Compound, Symmetry, Case, Method, Remark, Result
β-Si3N4(0001) with 6.0 NH2/nm² and 6.0 NH/nm², -, "band of the scissor of NH2 bonded to Hf and Si (mixed with the scissor of NH2 bonded to Hf; scissor of NH2 bonded to Si; 2 modes per cell) at the reacting site after the step N-HfCl(NH2)2* + NH3 → N-Hf(NH2)3* + HCl (earlier: HfCl4 binds at N-H and loses Cl as HCl, then NH3 replaces the grafted group's Cl with NH2, releasing HCl (twice)), 1.5 nm² cell", DFT (PBEsol), such values missed their lab check in r2SCAN+rVV10; the product may have lower forms, intensity-weighted mean harmonic frequency 1502 1/cm
the reaction CH3C(O)2CHC(CH2)O* + O* → CH3C(O)2CHC(CH)O* + OH* on Ir(100), -, -, harmonic transition-state theory on optB88-vdW//rev-vdW-DF2, the same calculation in rev-vdW-DF2 missed its lab check on barriers, "common logarithm of the rate constant of the forward reaction in s⁻¹ per site, at 200 °C and unit coverages 0.7; common logarithm of the rate constant of the forward reaction in s⁻¹ per site, at 300 °C and unit coverages 2.8; common logarithm of the rate constant of the forward reaction in s⁻¹ per site, at 400 °C and unit coverages 4.3; log10 kb (s⁻¹ per site, unit coverages) at 300 °C 2.8"
zinc blende gallium monophosphide, -, "Ga-site Mn, charge 0, spin 2, about C3v symmetry, nucleus: P with 4 Ga at 2.36 Å, 5.98 Å from the atom with the most spin, mean of 3 alike", DD-PBE0 on HSE06 geometries, -, Voronoi spin population of the atom -0.020 electrons
(101) surface of α-cristobalite SiO2 with OCH3 at a coverage of 4.9 nm⁻², -, "Al atom (in AlCl2; bonded to 2 Cl, and to 2 O of the surface) of reacted AlCl3 (split into AlCl2 (on O) and CH3Cl (with CH3 from the slab, with no bond to the surface)), coverage 0.61 per nm²", PBEsol ΔSCF on r2SCAN+rVV10 geometries, "its lab check passed, but had no case like this; its calibration, in a metal, may not carry over; other products may be lower", binding energy Eb of the aluminum 2p3/2 level with respect to the vacuum level of the surface without adsorbates (calibrated to one measured line) 79.57 eV
amorphous InGaZnO4 of low density (5.24 g/cm³), -, "O atom (neighbours Ga at 1.80 Å (which has 4 O), Zn at 1.92 Å (4 O), Zn at 1.92 Å (4 O)), defect-free, quenched sample 8, 1 eV broadening, energy scale calibrated to ZnO's measured peak", r2SCAN with a full core hole, such values missed their lab check; a learned potential made the glass, rising-edge energy at 0.25 Mb in the O K-edge absorption spectrum 532.22 eV; centre of gravity of the oxygen K-edge X-ray absorption spectrum over 528–548 eV 538.84 eV; O K-edge NEXAFS peak position (1st of 4) 533.7 eV; energy of the 2nd of 4 maxima in the oxygen K-edge X-ray absorption spectrum 535.9 eV; photon energy at the 3rd of 4 O K-edge absorption maxima 539.3 eV; energy of the 4th of 4 peaks in the oxygen K-edge X-ray absorption spectrum 542.2 eV
rock salt magnesium monoxide, -, "Ti-N pair (Ti_Mg–N_O), charge +1, C4v symmetry", r2SCAN meta-GGA, -, length of the defect's N-Ti bond 1.808 Å; net integrated spin magnetization 0 Bohr magnetons
gas-phase ion-pair formation e⁻ + Nb(iPr)Cl4 → Nb(iPr)Cl3⁺ + Cl⁻ + e⁻, -, -, r2SCAN-D4//ωB97X-D3(BJ), not checked against measurements, thermochemical threshold at 0 K 6.71 eV
wurtzite aluminium nitride, -, "Al-site W, charge +1, spin 1, about C3v symmetry, nucleus: W with 5 N at 1.97 to 2.72 Å, part of the defect and with the most spin", HSE06 hybrid DFT, -, Voronoi spin population of the atom 1.452 electrons; s-orbital spin population in the atom's PAW sphere 0.091 electrons; p contribution to the site's PAW-sphere spin magnetisation 0.001 electrons; d-orbital spin population in the atom's PAW sphere 1.342 electrons
a-Ga-Zn-O (cation ratio Ga:Zn = 2:1), -, "O atom (bonded to 2 Ga and 1 Zn; 3.99 Å from the defect) at an O vacancy with one H 3.5 Å away (charge -1; as H on metal; the missing O was bonded to 2 Ga and 1 Zn; the metals nearest to the vacant site are Ga at 1.3 Å, Ga at 1.8 Å, Zn at 2.1 Å, Ga at 3.2 Å and Ga at 3.5 Å)", HSE06 on r2SCAN geometries, such values missed their lab check; a learned potential made the glass; metals trap two of the electrons, electric quadrupole coupling constant C_Q of the O-17 nucleus 5.14 MHz
a-Ga-Zn-O (cation ratio Ga:Zn = 5:1), -, "Ga atom (bonded to 4 O at 1.79 to 1.91 Å), defect-free, quenched sample 3", r2SCAN with semicore states, such values missed their lab check; a learned potential made the glass, quadrupole interaction constant C_Q of the ⁷¹Ga nucleus -25.8 MHz
clean (110) surface of tantalum, -, "C atom (bonded to 2 C and N, and to Ta of the surface) of intact adsorbed aniline, coverage 0.81 per nm²", RPBE ΔSCF on r2SCAN+rVV10 geometries, "its lab check passed, but had no case like this", "C 1s binding energy (referenced to the Fermi level, calibrated to one measured line) 285.99 eV"
polar orthorhombic (Pca21) Hf0.5Zr0.5O2 with Ti on 12.5% of the cation sites, -, "(111) film at -2% biaxial strain, one quasi-random Hf14Zr14Ti4O64 cell, uniform polarization reversal with the polar and spacer layers swapping roles", HSE06 on r2SCAN+rVV10 geometries, not checked against measurements, "transition-state energy for polarization switching, relative to the initial polar state 30.4 meV per formula unit"
"Pd_2 supported on CH3-passivated Si(111), every top-layer Si atom capped by a single CH3", -, lowest flat-lying form, r2SCAN+rVV10, an atom lies within the surface; the lowest form lies wholly beneath the top layer; a lower structure may have been missed; the flat form isn't level, closest contact with a surface Si atom 2.38 Å; adhesion energy from a single-point free-cluster reference at the supported geometry (positive if bound) 6.02 eV
clean (001) face of HfO2 in the monoclinic phase, -, "Si atom (in H7NSi3; bonded to 2 H and N, and to O of the surface; one of 2 alike) of reacted trisilylamine (split into H8NSi3 (on Hf and O) and H (on Hf)), coverage 0.95 per nm²", PBEsol ΔSCF on r2SCAN+rVV10 geometries, "its lab check passed, but had no case like this; the surface is metastable, as it has a lower form; other products may be lower", binding energy Eb of the silicon 2p3/2 level with respect to the vacuum level of the surface without adsorbates (calibrated to one measured line) 106.83 eV
(110) face of bare tungsten, -, "ordered monolayer of the phosphonic acid C7H9O3P (R-PO(OH)2 → RPO3H* + ½ H2, R = benzyl), 4.04 molecules per nm², 2 per cell", r2SCAN+rVV10 on rev-vdW-DF2 geometries, not checked against measurements, reaction energy per molecule relative to the uncoated surface and gas-phase molecules (negative = favorable) -3.35 eV; bare-surface work function Φ0 5.02 eV
a single F adatom on Au(111), -, -, transition-state theory on PBEsol with r2SCAN+rVV10's prefactor, "the same calculation in r2SCAN+rVV10 missed its lab check on barriers; only a scale, as the barrier is under 3 kT", single-path hopping rate in the most favorable direction at 100 °C 3e+11 s⁻¹; single-path hopping rate in the most favorable direction at 250 °C 6.1e+11 s⁻¹; single-path hopping rate in the most favorable direction at 400 °C 9e+11 s⁻¹
amorphous In-Zn oxide (In:Zn = 5:1), -, "O atom (bonded to 4 In at 2.22 to 2.62 Å), defect-free, quenched sample 7", r2SCAN with semicore states, "such values missed their lab check; a learned potential made the glass; the sign means little, as η is near 1", electric quadrupole coupling constant C_Q of the O-17 nucleus -1.65 MHz
CuAu-I ordered InGaAs2, "P-4m2, #115", "Zn-Te pair (Zn_Ga–Te_As), In and Ga in alternate (001) planes (the real alloy is mostly random), charge 0, atom: Zn with 3 As at 2.43 to 2.44 Å and 1 Te at 2.74 Å, part of the defect", HSE06 ΔSCF on r2SCAN geometries, "such values missed their lab check, which had only other elements; one k-point can split like atoms by about 0.3 eV", Zn 2p BE shift referenced to the zinc-on-gallium defect with charge -1 0.44 eV
Ti2CN, I41/amd, "Cd on C's site, an ordered alloy", RPBE on r2SCAN geometries, not checked against measurements, "defect formation energy of dissolved Cd, carbon chemical potential from diamond, Cd from its bulk 7.41 eV"
"initially bare Al(100), after adsorbing 3.1 I per nm²", -, "removal of one surface atom as AlI(g), 1.27 nm² cell", RPBE//r2SCAN+rVV10, "not checked against measurements; a rebuilt layer, which a real surface needn't reach; an upper bound", "energy of removal at the most favourable site found, using surface ligands where any are needed 1.56 eV"
"I adsorbed as a single atom on θ-CuAl2(001), Al-terminated, precovered with 19.2 H per square nanometre", -, 1.46 nm² cell, r2SCAN+rVV10//rev-vdW-DF2, "the same calculation in rev-vdW-DF2 missed its lab check on clean surfaces; the layer rearranges into a higher form than its reference, and a lower one may exist", E_ads (negative if bound) -2.72 eV; adsorption energy relative to that on the clean surface (positive = destabilized) 0.26 eV
amorphous InGaZnO_x (In/Ga/Zn molar ratio 1/3/6), -, "O atom (bonded to 1 In, 1 Ga and 1 Zn; 2.76 Å from the defect) at an O vacancy holding one H (charge +1; as H on metal; the missing O was bonded to 1 In, 1 Ga and 2 Zn; nearest metals Zn at 1.9 Å, Zn at 2.0 Å, Ga at 2.4 Å, In at 2.4 Å and Zn at 2.9 Å)", LAK on r2SCAN geometries, such values missed their lab check; a learned potential made the glass, electric quadrupole coupling constant C_Q of the O-17 nucleus 5.38 MHz
α-Al2O3, R-3c, "interstitial Ni, net spin 1 μB at charge +1 and 0 μB at charge 0", HISS, such values missed their lab check, "Eem^vert (e⁻ capture, initial q = +1) 0.20 eV; optical ionization energy (vertical) for electron detrapping from charge 0 4.74 eV; vertical transition energy for radiative hole capture, initial charge state 0 4.71 eV; vertical photoionisation energy for hole release from charge state +1 9.25 eV"
amorphous InGaZnO_x (In/Ga/Zn molar ratio 1/2/1), -, "Ga atom (bonded to 5 O; 3.61 Å from the defect) at an O vacancy (charge 0; the missing O was bonded to 1 In and 3 Ga; nearest metals Ga at 1.4 Å, In at 2.0 Å, Ga at 2.3 Å, Ga at 2.6 Å and Ga at 3.5 Å)", LAK on r2SCAN geometries, such values missed their lab check; a learned potential made the glass, quadrupole interaction constant C_Q of the ⁷¹Ga nucleus 6.9 MHz